Calculated properties

Crystal	Space group	System	Functional	Theoretical Eg (G0W0, target gap for shifting the spectrum) [eV]	experimental value
MgO	Fm-3m	gap: G0W0, wavelength: 589, thickness: 500	G0W0 from r2SCAN	8.12	band gap = 7.6 eV